{"formula": "reaction 2 Co(CO)3(NO)(g) + 9 AlH(CH3)2(g) → Co2Al9(s) + 2 HCN(g) + 8 CO(g) + 19/2 H2(g) + 14 CH3(g)", "xc": "rev-vdW-DF2", "remark": "this method missed its lab check, putting depositions too far uphill", "electronic contribution to the reaction energy [eV]": 25.86, "ΔG at 200 °C with each gas at 1 bar [eV]": 10.88, "ΔG at 300 °C with each gas at 1 bar [eV]": 8.23, "ΔG at 400 °C with each gas at 1 bar [eV]": 5.61}
{"formula": "amorphous SiO2 with 4.1×10¹⁴ OH/cm²", "case": "reaction O-H* + MoOCl4 → O-MoOCl3* + HCl at a full inhibitor layer of trimethoxy(propyl)silane (bound by Si(nPr)(OMe)3 + H* → SiC5H13O2* + CH4O; 2.8 per nm²), surface cell area 1.45 nm²", "xc": "optB88-vdW//r2SCAN+rVV10", "remark": "not checked against measurements; one patch of a glass that a learned potential made; the slab has a lower form", "energy of the transition state with respect to the separated reactants [eV]": 2.33, "ΔE‡ (from the adsorbed state) [eV]": 3.00, "change in transition-state energy on inhibition, inhibited minus uninhibited, most favourable site on each surface [eV]": 2.75, "reaction energy before product desorption, relative to the separated reactants [eV]": 1.94, "ΔE_rxn (separated reactants → separated products) [eV]": 1.20}
{"formula": "α-aluminum oxide", "sg": "#167", "case": "C_Al-V_O, q = 0, S = 1/2, approximately C1 symmetry", "xc": "r2SCAN on HSE06 geometries", "remark": "this charge is never the stable one", "total net spin on aluminum atoms [electrons]": 0.06, "total net spin on carbon atoms [electrons]": 0.76, "total net spin on oxygen atoms [electrons]": 0.18}
{"formula": "gaseous RhMe3", "case": "name: trimethylrhodium", "xc": "binary-encounter-Bethe (BEB) theory on Hartree-Fock orbitals with an ωB97M-V threshold", "remark": "not checked against measurements; Hartree-Fock's electronic state may differ from DFT's", "electron-impact TICS at 70 eV [Å²]": 15.5, "electron-impact TICS at 100 eV [Å²]": 15.1, "electron-impact TICS at 200 eV [Å²]": 12.1, "electron-impact TICS at 500 eV [Å²]": 7.14, "electron-impact TICS at 1000 eV [Å²]": 4.34}
{"formula": "amorphous HfO2 with 6.7 OH per nm²", "case": "reaction [C4H9N]H* + HfCp(NMe2)3 → [C4H9N]Hf(C5H5)(NMe2)2* + HNMe2 (HfCp(NMe2)3 = (cyclopentadienyl)tris(dimethylamido)hafnium) at a full inhibitor layer of butylamine (bound by BuNH2 + OH* → C4H10N* + H2O; 4.2 per nm²), 1.19 nm² cell", "xc": "r2SCAN+rVV10", "remark": "not checked against measurements; a higher saddle may lie on the way; one patch of a glass that a learned potential made", "energy of the transition state with respect to the separated reactants [eV]": 2.17, "ΔE‡ (from the adsorbed state) [eV]": 3.02}
{"formula": "titanium nitride", "sg": "#225", "case": "migration of the fluorine interstitial, HF and H2 partial pressures of 1 bar each, dilute-solution approximation, compound formation neglected", "xc": "RPBE + harmonic transition-state theory on rescaled r2SCAN geometries and vibrations", "remark": "not checked against measurements", "log10 P (permeability in atoms/m/s, T = 100 °C)": -68.3, "log10 P (permeability in atoms/m/s, T = 400 °C)": -29.9, "log10 P (permeability in atoms/m/s, T = 800 °C)": -12.0}
{"formula": "HZO", "sg": "#7", "case": "H_i-O_i, polar orthorhombic phase, Hf and Zr in alternate (001) planes, charge -3, C1 symmetry, atom: the defect's H, with 2 Zr, 1 Hf and 5 O as neighbours", "xc": "r2SCAN", "Einstein frequency along the stiffest axis (all other atoms fixed) [1/cm]": 1632, "middle principal Einstein frequency of the atom with the rest of the lattice held fixed [1/cm]": 1219, "lowest vibrational wavenumber from the single-atom partial Hessian (all other atoms frozen) [1/cm]": 963}
{"formula": "In2O3 (amorphous)", "case": "O atom (bonded to 4 In; 3.26 Å from the defect) (the higher in coupling of 2 such) at an O vacancy (charge +2; the missing O was bonded to 4 In; nearest metals In at 2.2 Å, In at 2.5 Å, In at 2.9 Å, In at 3.0 Å and In at 3.6 Å)", "xc": "r2SCAN", "remark": "such values missed their lab check; a learned potential made the glass", "NQCC C_Q for ¹⁷O [MHz]": 3.16, "electric field gradient asymmetry parameter": 0.84}
{"formula": "B- and P-doped silica glass with B:P:Si = 3:2:14 (simulated as Si28B6P4O75)", "case": "one HCl molecule", "xc": "transition-state theory on PBE0-D3(BJ) on r2SCAN+rVV10 geometries", "remark": "not checked against measurements; the glass is a bond-switching model; may hold only below about 10^4 Pa; for the intact gas, which may also react with the glass; uncertain by an order of magnitude or more; a real film may be far more permeable; in some cells the gas reacts beyond the saddle, or the top is approximate, as no saddle converged", "log10 of the permeability coefficient in mol/(m·s·Pa) at infinite dilution and 25 °C, median over 5 simulation cells": -33.6}
{"formula": "amorphous In-Ga-Zn oxide (In:Ga:Zn = 4:2:3)", "case": "Zn atom (neighbours O at 1.91, 2.02, 2.14 and 2.22 Å; H at 1.76 Å; nearest metal Zn at 2.72 Å; 1.76 Å from the defect) at interstitial H (charge -1; as H on metal; nearest metals Zn at 1.8 Å, In at 1.9 Å, Zn at 3.0 Å, Zn at 3.1 Å and In at 3.2 Å)", "xc": "HSE06 ΔSCF on r2SCAN geometries", "remark": "not checked against measurements; a learned potential made the glass; usually not the lowest form at this charge; without the cell's charged background, about 0.2 eV higher per unit of positive charge", "Zn 2p binding energy relative to the average for zinc in the defect-free film [eV]": -0.41}
{"formula": "zinc-blende boron nitride", "case": "O_N, charge 0, spin 1/2, about Td symmetry, nucleus: N with 4 B at 1.56 to 1.57 Å, 4.6 Å from the atom with the most spin, mean of 8 alike", "xc": "r2SCAN on HSE06 geometries", "remark": "this charge is never the stable one; may not be the lowest state of this charge; not fully relaxed; the cell is far too small for this state", "C_Q(¹⁴N) [MHz]": 0.02, "N↑ − N↓ in the atom's Voronoi cell [electrons]": 0.003}
{"formula": "bare (111)-oriented copper surface", "case": "Cl atom (in ClMoO2; bonded to Mo) of the adsorbed product of the step MoO2Cl2 → MoO2Cl* + Cl*, surface coverage 1.14 nm⁻²", "xc": "RPBE ΔSCF on r2SCAN+rVV10 geometries", "remark": "its lab check passed, but had no case like this; the product may have lower forms", "BE(Cl 2p3/2) relative to the Fermi edge with single-line experimental calibration [eV]": 198.54}
{"formula": "Mo (110), bare", "case": "reaction MoOCl4 → MoOCl3* + Cl* at a full inhibitor layer of ethanol (bound by EtOH → C2H5O* + ½ H2; 5.9 per nm²), A = 1.54 nm², P = 10 Pa", "xc": "transition-state theory on optB88-vdW//r2SCAN+rVV10", "remark": "not checked against measurements; a product has no bond to the surface, and might desorb; an upper limit; the adsorbed precursor is ionized, so this holds only at about one per cell; the inhibitors move aside, over an unknown barrier; with estimated vibrations", "log10 of the net rate per site in s⁻¹ at 250 °C, ignoring competing reactions": 4.2, "log10 of the net rate per site in s⁻¹ at 400 °C, ignoring competing reactions": 4.1, "log10 of the net rate per site in s⁻¹ at 550 °C, ignoring competing reactions": 3.5}
{"formula": "amorphous 2:1:1 indium-gallium-zinc oxide", "case": "In atom (bonded to 5 O; 2.41 Å from the defect) at interstitial H (charge -1; as a hydroxyl; nearest metals In at 2.4 Å, In at 2.6 Å, Zn at 2.6 Å, In at 2.6 Å and In at 3.3 Å)", "xc": "r2SCAN", "remark": "such values missed their lab check, which had only other elements; a learned potential made the glass; it may ionize in a larger cell; metals trap two of the electrons, and in HSE06 such forms are almost never as stable as charge +1", "nuclear quadrupole interaction constant C_Q(¹¹⁵In) [MHz]": 380, "electric field gradient asymmetry parameter": 0.30}
{"formula": "germanium (100)-(2×1) surface with one OH group and one hydrogen atom per dimer and the groups lined up on one side of the row", "case": "band of the Ge-O stretch of OH bonded to Ge (2 modes per cell) at the reacting site before the step O-H* + HfCl4 → O-HfCl3* + HCl, 1.3 nm² surface cell", "xc": "PBEsol", "remark": "not checked against measurements; rough, from few k-points", "absolute IR intensity A per cell (E ∥ surface, both directions summed) [km/mol]": 77}
{"formula": "pair of neutral Xe and Os atoms in vacuum", "case": "μ < 0 if Os is δ−, lowest-energy electronic solution found", "xc": "scalar-relativistic r2SCAN", "dipole at 0.4 Å internuclear separation [D]": 0.53, "dipole at 0.45 Å internuclear separation [D]": 0.73, "dipole at 0.5 Å internuclear separation [D]": 0.47, "dipole at 0.6 Å internuclear separation [D]": -3.68, "dipole at 0.7 Å internuclear separation [D]": -5.04, "dipole at 0.8 Å internuclear separation [D]": -5.13}